First-principles data

Task: estimate the anisotropic Eliashberg theory in r²SCAN result for LaPd5 (space group P6/mmm).
Answer: anisotropic Eliashberg Tc with the r2SCAN functional (incl. SOC correction, if any) 3.0 K

Q: What does anisotropic Eliashberg theory in r²SCAN give for Cu₃GeSe₄ (space group I4̄2m)?
A: The anisotropic Eliashberg Tc with the r2SCAN functional (incl. SOC correction, if any) is 0.0 K.

Task: estimate the anisotropic Eliashberg theory in r²SCAN result for Y₃PdAl₃Ge₂ (space group P6̄2m).
Answer: anisotropic Eliashberg Tc with the r2SCAN functional (incl. SOC correction, if any) 1.1 K

Task: estimate the anisotropic Eliashberg theory in r²SCAN result for Ca₂Rh₃Ge (space group R3̄m).
Answer: anisotropic Eliashberg Tc with the r2SCAN functional (incl. SOC correction, if any) 0.3 K

Q: What does anisotropic Eliashberg theory in r²SCAN give for CdSc₂O₂ (space group I4/mmm)?
A: The anisotropic Eliashberg Tc with the r2SCAN functional (incl. SOC correction, if any) is 0.0 K.

Task: estimate the anisotropic Eliashberg theory in r²SCAN result for Mn5Si3-type Y₅Si₃.
Answer: anisotropic Eliashberg Tc with the r2SCAN functional (incl. SOC correction, if any) 0.0 K

Task: estimate the anisotropic Eliashberg theory in r²SCAN result for NiPdGe (space group P4/nmm).
Answer: anisotropic Eliashberg Tc with the r2SCAN functional (incl. SOC correction, if any) 0.0 K

Q: What does anisotropic Eliashberg theory in r²SCAN give for Nb₅In (space group Cmmm)?
A: The anisotropic Eliashberg Tc with the r2SCAN functional (incl. SOC correction, if any) is 3.5 K.

Task: estimate the anisotropic Eliashberg theory in r²SCAN result for TiZnGa₂ (space group P4/mmm).
Answer: anisotropic Eliashberg Tc with the r2SCAN functional (incl. SOC correction, if any) 0.0 K

Q: What does anisotropic Eliashberg theory in r²SCAN give for ZrNi₅B₂ (space group Immm)?
A: The anisotropic Eliashberg Tc with the r2SCAN functional (incl. SOC correction, if any) is 0.0 K.

Q: What does anisotropic Eliashberg theory in r²SCAN give for SrCoGa4 (space group Pmma)?
A: The anisotropic Eliashberg Tc with the r2SCAN functional (incl. SOC correction, if any) is 0.6 K.

Q: What does anisotropic Eliashberg theory in r²SCAN give for Sc₃SiSe₂ (space group C2/c)?
A: The anisotropic Eliashberg Tc with the r2SCAN functional (incl. SOC correction, if any) is 0.0 K.

Q: What does anisotropic Eliashberg theory in r²SCAN give for Ti₂GeC MAX phase?
A: The anisotropic Eliashberg Tc with the r2SCAN functional (incl. SOC correction, if any) is 0.5 K.

Q: What does anisotropic Eliashberg theory in r²SCAN give for In₃S₂ (space group R3̄m) (spin-orbit: if heavy)?
A: The anisotropic Eliashberg Tc with the r2SCAN functional (incl. SOC correction, if any) is 1.0 K.

Task: estimate the anisotropic Eliashberg theory in r²SCAN result for δ′-Ti₂N.
Answer: anisotropic Eliashberg Tc with the r2SCAN functional (incl. SOC correction, if any) 0.1 K

Task: estimate the anisotropic Eliashberg theory in r²SCAN result for MoB₃ (space group R3̄m).
Answer: anisotropic Eliashberg Tc with the r2SCAN functional (incl. SOC correction, if any) 0.0 K

Task: estimate the anisotropic Eliashberg theory in r²SCAN result for Sc₄As₃S (space group Cmmm).
Answer: anisotropic Eliashberg Tc with the r2SCAN functional (incl. SOC correction, if any) 0.0 K

Task: estimate the anisotropic Eliashberg theory in r²SCAN result for Nb₃AlC₂ (space group P6₃/mmc).
Answer: anisotropic Eliashberg Tc with the r2SCAN functional (incl. SOC correction, if any) 0.6 K

Q: What does anisotropic Eliashberg theory in r²SCAN give for Nb₈In (space group I4/mmm)?
A: The anisotropic Eliashberg Tc with the r2SCAN functional (incl. SOC correction, if any) is 9.7 K.

Q: What does anisotropic Eliashberg theory in r²SCAN give for Ti₃Ni₂Zn₃ (space group R3̄m) (spin-orbit: if heavy)?
A: The anisotropic Eliashberg Tc with the r2SCAN functional (incl. SOC correction, if any) is 0.0 K.

Q: What does anisotropic Eliashberg theory in r²SCAN give for NiPdSi₂ (space group P2₁/m)?
A: The anisotropic Eliashberg Tc with the r2SCAN functional (incl. SOC correction, if any) is 0.1 K.

Q: What does anisotropic Eliashberg theory in r²SCAN give for In (space group Fm-3m) (spin-orbit: if heavy)?
A: The anisotropic Eliashberg Tc with the r2SCAN functional (incl. SOC correction, if any) is 5.8 K.

Task: estimate the anisotropic Eliashberg theory in r²SCAN result for Al₃Se₂S₂ (space group C2/m).
Answer: anisotropic Eliashberg Tc with the r2SCAN functional (incl. SOC correction, if any) 1.1 K

Task: estimate the anisotropic Eliashberg theory in r²SCAN result for TiNb₅C₄ (space group C2/m).
Answer: anisotropic Eliashberg Tc with the r2SCAN functional (incl. SOC correction, if any) 0.2 K

Task: estimate the anisotropic Eliashberg theory in r²SCAN result for CaPdAlSi₂ (space group I4̄m2).
Answer: anisotropic Eliashberg Tc with the r2SCAN functional (incl. SOC correction, if any) 0.0 K

Task: estimate the anisotropic Eliashberg theory in r²SCAN result for InZr₃N₂ (space group P6₃/mmc).
Answer: anisotropic Eliashberg Tc with the r2SCAN functional (incl. SOC correction, if any) 7.3 K

Task: estimate the anisotropic Eliashberg theory in r²SCAN result for Sc4TiN5 (space group I4/m) (spin-orbit: if heavy).
Answer: anisotropic Eliashberg Tc with the r2SCAN functional (incl. SOC correction, if any) 0.3 K

Task: estimate the anisotropic Eliashberg theory in r²SCAN result for Sc5SiS4 (space group I4/m).
Answer: anisotropic Eliashberg Tc with the r2SCAN functional (incl. SOC correction, if any) 0.2 K

Q: What does anisotropic Eliashberg theory in r²SCAN give for Sc₄AsS₃ (space group I4/mmm)?
A: The anisotropic Eliashberg Tc with the r2SCAN functional (incl. SOC correction, if any) is 2.0 K.

Q: What does anisotropic Eliashberg theory in r²SCAN give for CaMg₄Cu₂ (space group P4₂/mnm)?
A: The anisotropic Eliashberg Tc with the r2SCAN functional (incl. SOC correction, if any) is 0.0 K.

Task: estimate the anisotropic Eliashberg theory in r²SCAN result for hexagonal Ti₅Si₃.
Answer: anisotropic Eliashberg Tc with the r2SCAN functional (incl. SOC correction, if any) 0.0 K

Q: What does anisotropic Eliashberg theory in r²SCAN give for Sc₅Co₂ (space group C2/c)?
A: The anisotropic Eliashberg Tc with the r2SCAN functional (incl. SOC correction, if any) is 5.0 K.